[revPBE] BiPd (P63/mmc, no. 194) (remark: doubtful: it includes the strain energy of another functional's geometry): relative energy E_rel (reference: Cmc21 structure) = -20.78 meV per atom
[GFN1-xTB (tight binding)] ordered In0.5Ga0.5N (P-4m2, no. 115), (001)-plane biaxial strain: +1%: volume = 14.9 Å³/atom
[DFT (PBE)] dicesium chromium tetrachloride (I4/mmm, no. 139), (001) biaxial strain, ε∥ = +2%, ε⊥ = 0: DOS at the Fermi level = 0.127 states/eV per atom, spin polarisation near the Fermi level = 100 %, largest atomic spin magnetic moment = 4.136 μB, E(ε) − E(0) = 3.196 meV per atom, mean biaxial stress (tension positive) = 0.783 GPa
[DFT (PBEsol)] GaBAs2 (P3m1, no. 156), keeping the GaBP2 lattice: density of electronic states g(E) within roughly 0.2 eV on either side of the Fermi level = 0.101 states/eV per atom, modulus of rigidity (Hill average) = 49.28 GPa, Young's modulus E in the Hill approximation = 133.8 GPa, elastic constant C11 = 219.0 GPa, elastic constant C12 = 127.9 GPa, elastic constant C13 = 92.35 GPa
[DFT-LDA] Fe3PdN (Pm-3m, no. 221): density of electronic states g(E) within roughly 0.2 eV on either side of the Fermi level = 1.008 states/eV per atom, spin polarisation near the Fermi level = -53.63 %, largest atomic spin magnetic moment = 2.402 μB
[MS2] ZrGeSi2O8 (C2/m, no. 12): volume = 9.4 Å³/atom
[DFT (PBE)] TaCo2 (Fd-3m) (remark: doubtful: it includes the strain energy of another functional's geometry): ΔHf = -0.21 eV atom⁻¹
[GFN1-xTB (tight binding)] Nb2Mo2S5Se3, isolated sheet: density of electronic states g(E) within roughly 0.2 eV on either side of the Fermi level = 0.826 states/eV per atom